First-principles data

gaseous Se(NH2)2 (name: diamidoselenium) was studied in ωB97M-V//ωB97X-D3(BJ) (remark: not checked against measurements; the ion is at best metastable), where its E(neutral) − E(anion) at the anion's equilibrium geometry equals 1.43 eV. An O atom (bonded to 1 In, 1 Ga and 1 Zn; to 1 In, 1 Ga and 2 Zn without the defect; 2.91 Å from the defect) at interstitial H (charge -1; as a hydroxyl; nearest metals Zn at 2.3 Å, Zn at 2.5 Å, Zn at 2.6 Å, In at 2.9 Å and Zn at 2.9 Å) in amorphous phase of In-Ga-Zn-O with 1:1:2 cation stoichiometry was studied in r²SCAN (remark: not checked against measurements; a learned potential made the glass; it may ionize in a larger cell; metals trap two of the electrons, and in HSE06 such forms are almost never as stable as charge +1; includes a lasting rearrangement of the glass; without the cell's charged background, about 0.2 eV higher per unit of positive charge; with the core hole its sign may differ), where its initial-state oxygen 1s core-electron binding energy minus its mean value in the film without defects equals -0.29 eV and its initial-state O 1s core-level shift (CLS) from the same atom's binding energy in the pristine structure equals -0.30 eV. Within scalar-relativistic ωB97M-V, a free pair of neutral boron and manganese atoms (lowest electronic state found, relative to the separate atoms) (remark: not checked against measurements) is found to have an interaction energy at a separation of 1.4 Å of 1.019 eV, an interaction energy at a separation of 1.5 Å of 0.306 eV and an interaction energy at a separation of 1.6 Å of -0.070 eV. Within rev-vdW-DF2//r2SCAN+rVV10, atomic Br adsorbed on bare α-Al2O3(0001) (coverage 0.73 per nm²) (remark: not checked against measurements) is found to have a ΔE_ads (negative means binding) of -1.48 eV and a binding energy relative to ½ Br₂ (negative = more stable than ½ Br₂) of -0.24 eV.